First-principles data

Q: What does LDA give for a nanosheet of ordered TiSTe0.5Se0.5 (remark: doubtful: the cell and its end members may not have kept one structure)?
A: The energy of mixing from TiSSe and TiSTe as such sheets is -14.42 meV/atom.